{"compound": "MoOBr2I2", "space_group": "C2/m", "method": "r²SCAN+rVV10", "volume per atom [Å³/atom]": 27.8}
{"compound": "Be3Cd3Se2Te4", "space_group": "P3m1", "method": "PET-MAD-S 1.6 (machine-learned potential)", "volume per atom [Å³/atom]": 26.8}
{"compound": "rhombohedral Hg₆MgSe₅Te₂", "space_group": "R3m, no. 160", "system": "biaxially strained by -0.8% in the (0001) plane", "method": "PET-OMAD-S+D3(BJ) (machine-learned potential)", "volume per atom [Å³/atom]": 28.9}
{"compound": "Mg3Cu2In", "space_group": "P4/mmm", "method": "HSE12", "volume per atom [Å³/atom]": 18.1}
{"compound": "tetragonal ordered Sn₀.₂₅Ge₀.₁₂₅Si₀.₆₂₅", "space_group": "P4̄2m, no. 111", "system": "[110] axis strained uniaxially by +3%", "method": "PET-MAD-S 1.6 (machine-learned potential)", "volume per atom [Å³/atom]": 24.2}
{"compound": "rhombohedral SSeSnZn", "space_group": "R3̄m, no. 166", "method": "r²SCAN", "volume per atom [Å³/atom]": 21.5}
{"compound": "V3HfCN3", "space_group": "I4mm", "method": "MACE-MPA-0 (machine-learned potential)", "volume per atom [Å³/atom]": 9.7}
{"compound": "cubic intermetallic Pt₂AgSn", "space_group": "Fm3̄m, no. 225", "method": "PET-MAD-S 1.6 (machine-learned potential)", "volume per atom [Å³/atom]": 17.0}
{"compound": "BeTe", "space_group": "F-43m", "system": "-0.75% uniaxial strain along [110]", "method": "HSE06", "volume per atom [Å³/atom]": 22.2}
{"compound": "monoclinic ordered Sc₀.₂₅Al₀.₇₅N", "space_group": "Pm, no. 6", "method": "r²SCAN", "volume per atom [Å³/atom]": 11.3}
{"compound": "tetragonal F₂Se₂Sr₂Zn", "space_group": "P4̄m2, no. 115", "method": "LDA", "volume per atom [Å³/atom]": 19.3}
{"compound": "orthorhombic LaNaPbSeTe₂", "space_group": "Cmcm, no. 63", "method": "r²SCAN", "volume per atom [Å³/atom]": 31.8}